Calculated properties

crystal & space group & case & functional & remark & result & experiment \\
\hline
indium metal & - & (001) slab, roughly 12 Å in thickness, outermost In sites occupied by Ag & DFT (PBE) & - & average nearest-neighbour interatomic distance 3.030 Å; vertical distance between the top and bottom atoms 8.332 Å; nearest-neighbour separation between a substitutional atom and the host film 2.941 Å & - \\
GeSi$_{4}$ & R$\bar{3}$m, rhombohedral & Si$_\text{Ge}^{0}$ defect, 30 atoms/cell & GFN1-xTB (tight binding) & - & computed widest band gap in the vicinity of the Fermi level 0.526 eV; computed energy of the lowest unoccupied state relative to the highest occupied state 0.526 eV & Si0.8Ge0.2 (alloy, amorphous): optical gap 1.62 eV (film, hydrogenated (a-Si1-xGex:H), glow discharge) \\
TaCd$_{3}$ & P4/mmm, tetragonal & W$_\text{Ta}$ defect, doped at 1 in 8, biaxially strained by +0.5% in the (001) plane & WC & doubtful: it includes the strain energy of another functional's geometry & substitution energy 1.06 eV & - \\
InGa$_{2}$Sb$_{2}$Bi & P3m1, trigonal & - & PET-OMAD-S (machine-learned potential) & - & isotropic shear modulus μ (Hill approximation) 20.93 GPa; Hill Young's modulus E$_{H}$ 53.98 GPa; elastic stiffness c11 74.35 GPa; elastic stiffness c12 29.14 GPa; elastic stiffness c13 23.62 GPa; elastic stiffness c33 82.67 GPa & - \\
In$_{2}$SeS & - & Sb$_\text{Se}$ defect in a sheet, 1 of 8 replaced & DFT (r2SCAN) & - & total spin moment per cell 1 Bohr magnetons; largest atomic spin magnetic moment 0.201 Bohr magnetons & - \\
SnPtSe4 & P-3m1 & neutral Se vacancy (next to 3 Sn), 24-atom cell & rev-vdW-DF2 & - & D(E) averaged from about 0.4 eV below to about 0.4 eV above E$_{F}$ 0.151 states/eV per atom & - \\
gallium(III) antimonide & P3m1, trigonal & Mg$_\text{Ga}$ defect, 1 of 18 replaced & PET-OMAD-S (machine-learned potential) & - & substitution energy 0.22 eV & - \\
SrCuP & P6$_{3}$/mmc, hexagonal & V$_\text{Cu}^{0}$ defect, 24 atoms/cell & DFT (PBEsol) & - & average outward relaxation of the first-neighbor shell around the defect 0.053 Å; maximum host-atom displacement 0.086 Å & - \\